First-principles data

Q: What does r²SCAN give for NiCu5In2 (space group P4/mmm)?
A: The formation energy is 0.00 eV/atom.